DFT results

Within DFT-r2SCAN, YZr2Co2NiSb3 (P3m1) is found to have an E_f of -0.8 eV/atom. Sr3SnI2 (Fddd) was studied in r2SCAN+rVV10, where its E_f equals -1.3 eV/atom.